Computed values

At the PBE0@PBE level, a (001) slab of clinopyroxene MgGeO3 (7.6 Å film) shows an EA of 3.89 eV. At the DFT (LDA) level, V2MnFe [P4/mmm, tetragonal] shows an average DOS within approximately ±0.2 eV of the Fermi level of 1.051 states/eV per atom, an average electron speed at the Fermi level of 2.354 10⁵ m/s, a DOS spin polarization near EF of 33.08 % and a largest single-site spin moment (m_max) of 0.476 μB. At the DFT-PBEsol level, ordered Al0.75In0.25P [P-43m, cubic] shows a conduction-band effective mass of 0.46 m_0. According to DFT-r2SCAN, a (100) slab of TiVO4 [I-4m2, tetragonal] (3.8 Å film) has an ionisation energy of 5.03 eV. At the DFT-PBEsol level, As_{Si} in BaSi2 [P6/mmm, hexagonal] (1 in 24) shows an average DOS within approximately ±0.4 eV of the Fermi level of 0.527 states/eV per atom. At the MACE-MPA-0 (machine-learned potential) level, Hf8B3NO4 [R-3m, rhombohedral] shows a G_VRH of 84.16 GPa, a Young's modulus E in the Hill approximation of 215.2 GPa, a C11 of 280.4 GPa, a C12 of 114.2 GPa, a C13 of 96.35 GPa and a C33 of 284.4 GPa. According to DFT-PBE, a (0001) film of Si3N4 (about 7 Å thick, with P for the outermost N) has a computed min. direct gap of 1.742 eV. At the PBE+D3(BJ) level, VNbSe4 [P2/m, monoclinic] shows an a-axis lattice constant of 5.861 Å, a lattice parameter b of 3.385 Å, a c-axis lattice parameter of 6.014 Å, a calculated density of 6.397 g/cc, a mean nearest-neighbor separation of 2.516 Å and a β (conventional cell) of 90.03 deg. At the PET-OMat-S (machine-learned potential) level, a neutral Co vacancy (site 1 of 2) in RuCoNi2Ge4 [Pm] (32-atom cell, from the pure elements) shows an E_form of 0.78 eV. According to PBEsol+D3, a sheet of InGaSe2 [P3m1] (3 layers) (remark: doubtful) has an ionisation energy of 5.13 eV. At the DFT-PBE level, the (010) surface of SnGe2STe2 [Cm] (6.3 Å film) shows an E_surf of 0.30 J m⁻². At the DFT-PBEsol level, a (11-20) slab of Cs2PtC2 [P-3m1, trigonal] (5.6 Å film) shows an E_surf of 0.19 J m⁻².